[RPBE//r2SCAN+rVV10] hydroxylated hexagonal La2O3(0001), with 10.0 OH per nm², etch step *La + *OH + HF(g) → *La-F + H2O(g) (HF turning OH into H2O), simulation box with 1.20 nm² in-plane area (remark: not checked against measurements; a higher saddle may lie on the way; the saddle covers only a later part of the step; the saddle covers only part of the step; the surface has many forms, and lower ones may exist; the surface is metastable, as it has a lower form): E_a,rev (from adsorbed products) = 0.13 eV
[HSE06-D3(BJ)//r2SCAN+rVV10 with a CCSD(T) cluster correction] (100) silicon with a 2×1 dimer reconstruction and every dimer atom singly H-terminated, etch step (*Si)SiBr3 → *SiBr + SiBr2(g) (SiBr2 leaving; once the site has reacted with 2 HBr), simulation box with 1.18 nm² in-plane area (remark: r2SCAN+rVV10 missed its lab check on barriers; may include the relief of strain in an etched pit; the saddle may be that of another motion): E_a,rev (from adsorbed products) = 0.27 eV
[rev-vdW-DF2//r2SCAN+rVV10] amorphous HfO2 with a surface OH concentration of 6.7 per nm², reaction O-H* + Ta(NtBu)(NEt2)3 → O-Ta(NtBu)(NEt2)2* + HNEt2 (first ligand exchange), slab model with a 1.19 nm² lateral cell (remark: r2SCAN+rVV10 missed its lab check on barriers; a barrierless path may exist; crowded by its periodic images; one patch of a glass that a learned potential made; other bonds change too): E_a,rev (from adsorbed products) = 0.81 eV
[HSE06] a Si dangling bond (backed by three Si) near the interface of HfO2 on Si(001), 0.7 Å into the Si from interface 2, the lower (001) face of Si against HfO2, total charge 0, reaction: Si-Cl + H2O → Si-OH + HCl (remark: one path at one site in one model; an end point may not be fully relaxed; the path dips below its end; not checked against measurements): E_TS − E_FS = 1.21 eV, reaction energy = -0.28 eV
[r2SCAN+rVV10] clean zincblende ZnS(110), etch step *ZnBr + HBr(g) → *ZnBr-Br + H (on 1 S), where Br is shared with Zn (HBr splitting its H-Br bond; once the site has reacted with 1 HBr), periodic surface cell, 1.22 nm² in area (remark: not checked against measurements; a higher saddle may lie on the way; the saddle covers only a later part of the step; the saddle covers only part of the step): E_b,rev = 0.20 eV
[HISS] a Si dangling bond (backed by two Si and one Ge) near the interface of HfO2/SiO2 on Si0.5Ge0.5(001) strained to Si, 0.6 Å into the Si0.5Ge0.5 from interface 4, the lower (001) face of Si0.5Ge0.5 against SiO2, total charge +1, reaction: Si-H + H on an anion → bare Si + H2 (remark: one path at one site in one model; the same calculation in HSE06 missed its lab check): E_TS − E_FS = 0.33 eV
[ωB97M-V//r2SCAN+rVV10 with a CCSD(T) cluster correction] NH2/NH-terminated β-Si3N4(0001) (6.0 and 6.0 nm⁻², respectively), etch step (*N)SiF3 + HF(g) → *NH + SiF4(g) (HF breaking the last Si-N back bond; once the site has reacted with 2 HF; the site also has a dative bond), periodic surface cell, 1.50 nm² in area (remark: r2SCAN+rVV10 missed its lab check on barriers; a higher saddle may lie on the way; other bonds change too; the by-product is still bonded; the reference surface relaxed to a lower form; the saddle covers only a later part of the step; the saddle covers only part of the step): reverse activation barrier relative to the adsorbed products = 1.72 eV
[ωB97M-V//r2SCAN+rVV10 with a CCSD(T) cluster correction] amorphous SiO2 with a surface OH concentration of 4.1 per nm², reaction O-H* + BCl3 → O-BCl2* + HCl (first ligand exchange), slab model with a 1.45 nm² lateral cell (remark: r2SCAN+rVV10 missed its lab check on barriers; one patch of a glass that a learned potential made): back-reaction barrier (largest minimum-to-saddle climb) = 0.50 eV
[rev-vdW-DF2//r2SCAN+rVV10] Si0.5Ge0.5(100)-(2×1) with one F per dimer atom, etch step (*Ge)(*GeF)(*Si)SiF + F(g) → (*Ge)(*GeF)SiF2 + *Si• (F• breaking the Si-Si back bond), site with one Si atom initially bonded to one F (1.59 Å), one Si (2.36 Å) and two Ge (2.39, 2.47 Å), 1.22 nm² surface cell (remark: r2SCAN+rVV10 missed its lab check on barriers; a barrierless path may exist; a structure isn't fully relaxed; its electronic state is in doubt; one random arrangement of the alloy; semilocal DFT tends to lower or remove radicals' barriers; the etchant has already bound at the start; the saddle covers only part of the step; the saddle may be that of another motion): E_b,rev = 0.79 eV
[RPBE//r2SCAN+rVV10] bare (110) surface of GaSb, etch step *Ga + *SbH2 + HCl(g) → *Ga-Cl + SbH3(g) (HCl turning SbH2 into SbH3; once the site has reacted with 2 HCl), simulation box with 1.58 nm² in-plane area (remark: not checked against measurements; a higher saddle may lie on the way; the saddle covers only a later part of the step; the saddle covers only part of the step): E_a,rev (from adsorbed products) = 0.16 eV
[r2SCAN+rVV10] H-terminated InN(0001), reaction In(CH3)3(g) + H* → In(CH3)2* + CH4(g) (exchange with a surface group; the molecule's C atom bonds to the surface group's H atom, and the rest of the molecule stays on the surface) at a surface In atom, three-quarters of the surface atoms H-terminated, A = 1.30 nm² per cell (remark: not checked against measurements; a carrier lies partly on the slab's underside; other bonds change too; the product isn't quite the equation's): E_a,rev (from adsorbed products) = 1.87 eV
[rev-vdW-DF2//r2SCAN+rVV10] 4H-SiC(000-1) slab whose top-layer C atoms are each capped with a single H, etch step (*Si)CH3 + H(g) → *Si• + CH4(g) (H• breaking the last C-Si back bond, from the C side; once the site has reacted with 2 H2), simulation box with 0.98 nm² in-plane area (remark: r2SCAN+rVV10 missed its lab check on barriers; a lower path may exist; may include the relief of strain in an etched pit; on the hexagonally stacked one of this polytype's two terraces; semilocal DFT tends to lower or remove radicals' barriers): E_a,rev (from adsorbed products) = 2.90 eV
[r2SCAN+rVV10] hydrogen-passivated (2×1) reconstruction of the germanium (001) surface, outside the reaction site, reaction SnH3* + H* → SnH2* + H2(g) (elimination from an adsorbed fragment; the group's H leaves with the other site's H) at the two atoms of one dimer (Ge-SnH3 and Ge-H), slab model with a 2.56 nm² lateral cell (remark: not checked against measurements; the path's product lies well above the lowest): E_a,rev (from adsorbed products) = 0.09 eV
[ωB97M-V//r2SCAN+rVV10] bare MgO(100) surface, ligand transfer O* + PCl3 → O-PCl2* + Cl*, which hands Cl to a top Mg atom (originally bonded to 5 O), periodic surface cell, 1.41 nm² in area (remark: not checked against measurements; a higher saddle may lie on the way; the saddle covers only a later part of the step; the saddle covers only part of the step; the saddle may be that of another motion): E_b,rev = 0.01 eV
[ωB97M-V//r2SCAN+rVV10] clean GaN(10-10) surface under −1.5% in-plane strain, reaction NH3(g) → NH2* + H* (dissociative adsorption; NH2 goes to the Ga atom and H to the N atom) at two bonded surface atoms (bare Ga and bare N), slab model with a 1.28 nm² lateral cell (remark: r2SCAN+rVV10 missed its lab check on barriers; a state may be no true minimum): energy barrier of the reverse step = 1.35 eV
[RPBE//r2SCAN+rVV10] AlN(10-10) with each surface Al terminated by one F and each surface N by one H, etch step *Al + *NH2 + HCl(g) → *Al-Cl + NH3(g) (HCl turning NH2 into NH3; once the site has reacted with 1 HCl), simulation box with 0.93 nm² in-plane area (remark: not checked against measurements; a higher saddle may lie on the way; includes the relief of any strain from the step before; the saddle covers only a later part of the step; the saddle covers only part of the step): activation energy E_a of the reverse reaction from an intermediate = 3.12 eV